* ordered Sc$_{0.4}$Ga$_{0.6}$N (space group No. 36): r2SCAN calculated E$_g$^dir 3.38 eV